Calculations on C16H12N2O4S (space group P-1) with r2SCAN+rVV10 yield a ⟨V_Bader⟩(C) of 9.6 Å^3, a ⟨V_Bader⟩(H) of 5.4 Å^3, a ⟨V_Bader⟩(O) of 16.2 Å^3, a ⟨V_Bader⟩(N) of 11.9 Å^3 and a ⟨V_Bader⟩(S) of 25.8 Å^3. Calculations on Ca3Br5Cl (space group Cmmm) with r2SCAN+rVV10 yield a ⟨V_Bader⟩(Ca) of 13.7 Å^3, a ⟨V_Bader⟩(Br) of 42.2 Å^3 and a ⟨V_Bader⟩(Cl) of 36.5 Å^3. Calculations on Rh2GaSn (space group P4/mmm) with r2SCAN yield a ⟨V_Bader⟩(Rh) of 16.9 Å^3, a ⟨V_Bader⟩(Ga) of 11.3 Å^3 and a ⟨V_Bader⟩(Sn) of 15.9 Å^3. With r2SCAN+rVV10, we obtain for BaMnBiF (space group P4/nmm) a ⟨V_Bader⟩(Ba) of 25.8 Å^3, a ⟨V_Bader⟩(Mn) of 17.4 Å^3, a ⟨V_Bader⟩(Bi) of 42.0 Å^3 and a ⟨V_Bader⟩(F) of 15.2 Å^3.